First-principles data

We ran r2SCAN on an O atom (bonded to 1 In and 2 Ga; 3.28 Å from the defect) at an O vacancy holding two H (charge +2; as one H on metal and a hydroxyl; the missing O was bonded to 2 In and 1 Ga; nearest metals Ga at 1.9 Å, In at 2.0 Å, In at 2.3 Å, Ga at 3.3 Å and Zn at 3.6 Å) in amorphous InGaZnO4 quenched at 3 K/ps (remark: such values missed their lab check; a learned potential made the glass) and found that its quadrupole coupling C_Q of ¹⁷O is 6.04 MHz and its field-gradient asymmetry η is 0.15.